intermetallic TiMo2Pt (P42/mmc, No. 131), neutral missing titanium atom (V(Ti)), 32-atom cell, from the pure elements
functional: DFT (PBEsol)
defect formation enthalpy ΔHf: 2.52 eV

intermetallic Ta2W3Mo2 (R-3m, No. 166)
functional: DFT (PBEsol)
elastic stiffness c33: 412.4 GPa
elastic stiffness c44: 138.5 GPa
Hill-averaged Poisson ratio: 0.305
polycrystalline P-wave velocity: 5.223 km s⁻¹
transverse acoustic velocity vT in polycrystalline form: 2.764 km s⁻¹
Debye temperature (elastic): 364.9 K

Al7GaP7As (Cm, No. 8), substitutional germanium impurity at the aluminum site (Ge(Al)) (site 1 of 7), 1 in 14
functional: rev-vdW-DF2
remark: doubtful: the cell isn't fully relaxed
ΔE_sub: 1.97 eV

Sr2Ni2Sn2N (C2/m)
functional: hybrid DFT (HSE06)
calculated band gap: 0.00 eV

Tl2MgSiTe3Se (Cm, No. 8)
functional: DFT (r2SCAN)
volumetric mass density: 6.100 g cm⁻³
avg. NN distance rNN: 2.679 angstrom
lattice parameter along the a axis: 6.878 angstrom
b lattice parameter: 12.13 angstrom
unit-cell edge length c: 6.928 angstrom
conventional unit-cell parameter β: 119.6 degrees

intermetallic LaPtAl (Pnma, No. 62), (001) face, 11.7 Å film
functional: hybrid DFT (HSE06)
calculated band gap: 0.00 eV

Al5BN3As3 (P3m1, No. 156), substitutional carbon impurity at the nitrogen site (C(N)) (site 1 of 3), 1 in 12
functional: r2SCAN+rVV10
remark: doubtful
ΔE_sub: 1.24 eV

rubidium lithium cobalt chloride (Rb2LiCoCl6) (P-3m1, No. 164)
functional: DFT (r2SCAN)
lattice parameter along the a axis: 6.922 angstrom
unit-cell edge length c: 5.958 angstrom

In2Ga2SSe3 (P3m1), Zn substituting for In (next to 1 In and 3 S), 1 in 8
functional: DFT-LDA
remark: doubtful
total spin magnetic moment of the cell: 0.000 Bohr magnetons
largest local magnetic moment (spin contribution): 0.000 Bohr magnetons

intermetallic CaPdIn2 (Cmcm, No. 63), (001) face, 15.5 Å film
functional: MACE-MPA-0 (machine-learned potential)
surface energy: 0.87 J/m^2

3R-AlCuO2, substitutional titanium impurity at the copper site (Ti(Cu)), 1 in 13
functional: r2SCAN+D3(BJ)
total spin magnetic moment of the cell: 3 Bohr magnetons
largest local magnetic moment (spin contribution): 1.212 Bohr magnetons

strontium ruthenium oxide (Sr4RuO6) (R-3c, No. 167)
functional: DFT (r2SCAN)
volumetric mass density: 5.557 g cm⁻³
avg. NN distance rNN: 2.231 angstrom
lattice parameter along the a axis: 9.806 angstrom
unit-cell edge length c: 11.79 angstrom
mean interatomic distance between ruthenium and its 6 nearest neighbouring atoms: 2.047 angstrom

Zn3Mg2SSe4 (Imm2, No. 44)
functional: GAM
harmonic mean of the directional hole effective masses: 0.463 m_e

intermetallic MgYPt2 (P4/mmm, No. 123), (110) face, 4.9 Å film
functional: hybrid DFT (HSE06)
calculated band gap: 0.00 eV

hafnium ruthenium silicide (Hf2RuSi2) (C2/m, No. 12), (010) face, 8.0 Å film
functional: hybrid DFT (HSE06)
calculated band gap: 0.00 eV

Al6Ga2N6AsP (Cm, No. 8)
functional: SevenNet-l3i5 (machine-learned potential)
E_form: -0.77 eV/atom

tantalum niobium selenide (Ta2NbSe3) (R32, No. 155)
functional: MS-PBEl
V/N: 17.4 Å^3/atom

CsIBr2 (R-3m, No. 166), (10-10) face, 3.7 Å film
functional: DFT (r2SCAN)
remark: doubtful: a label or description may not fit the structure that was computed
surface energy: 0.10 J/m^2

intermetallic Pd8Al (I4/mmm, No. 139), (001) face, 7.7 Å film
functional: DFT (PBEsol)
electron work function: 5.08 eV

intermetallic Cu4Zn5 (I4/mmm, No. 139), (100) face, 7.9 Å film
functional: SevenNet-l3i5 (machine-learned potential)
surface energy: 1.52 J/m^2

A15 AuTa3, substitutional zirconium impurity at the gold site (Zr(Au)), 1 in 8
functional: hybrid DFT (HSE06)
near-Fermi-level density of states (DOS, window half-width ≈ 0.4 eV): 0.798 states/eV per atom

Sn2PbSe2Te (P3m1, No. 156), (11-20) face, 8.6 Å film
functional: hybrid DFT (HSE06)
E_vac − E_VBM: 4.87 eV

intermetallic Ba2AgCu (R3m, No. 160), neutral missing copper atom (V(Cu)), 28-atom cell, from the pure elements
functional: hybrid DFT (HSE06)
remark: doubtful: it includes the strain energy of another functional's geometry
defect formation enthalpy ΔHf: 0.35 eV

intermetallic MoCr (Pm-3m, No. 221)
functional: DFT (r2SCAN)
V/N: 13.5 Å^3/atom

Pd2GeSi (P21), (100) surface, 9.8 Å film
functional: hybrid DFT (HSE06)
remark: doubtful: it includes the strain energy of another functional's geometry
surface energy: 0.68 J/m^2

yttrium hafnium phosphide (YHfP2) (R-3m, No. 166), (11-20) face, 5.7 Å film
functional: mBEEF
remark: doubtful: it includes the strain energy of another functional's geometry
surface energy: 1.52 J/m^2

Ir6Te15Se (R-3), close pair
functional: rMS-RPBEl
near-Fermi-level density of states (DOS, window half-width ≈ 0.4 eV): 0.270 states/eV per atom

zirconium indium nitride (Zr2InN) (P63/mmc, No. 194)
functional: MS0
near-Fermi-level density of states (DOS, window half-width ≈ 0.4 eV): 0.383 states/eV per atom

YbNi4P2 (P42/mnm), (001) surface, 3.5 Å film
functional: MACE-MPA-0 (machine-learned potential)
surface energy: 1.59 J/m^2

L12-ordered PtFe3, substitutional hafnium impurity at the iron site (Hf(Fe)), 1 in 24
functional: mBEEF
remark: doubtful: the cells may differ in a second way, such as a distortion that only some of them made, so their differences needn't come from the stated change
near-Fermi-level density of states (DOS, window half-width ≈ 0.4 eV): 0.737 states/eV per atom
degree of spin polarisation around EF: -69.46 %
total spin magnetic moment of the cell: 69.89 Bohr magnetons
largest local magnetic moment (spin contribution): 3.238 Bohr magnetons

Zn2Ag2TeO6 (C2/m, No. 12)
functional: hybrid DFT (HSE06)
lattice parameter along the a axis: 5.364 angstrom
b lattice parameter: 9.219 angstrom
unit-cell edge length c: 6.377 angstrom
volumetric mass density: 6.079 g cm⁻³
avg. NN distance rNN: 1.989 angstrom
conventional unit-cell parameter β: 99.01 degrees

intermetallic FeCo3 (R-3m, No. 166), (11-20) face, 3.7 Å film
functional: DFT (PBEsol)
remark: doubtful
degree of spin polarisation around EF: -72.87 %